Formula & Space group & Theory & Remark & Density of states within about 0.2 eV of the Fermi level [states/eV per atom] \\
\hline
C4 Ta3 Ti1 & P4/mmm, #123 & PBEsol & - & 0.325 \\
rock-salt LaAs & Fm-3m & PBE & doubtful & 0.086 \\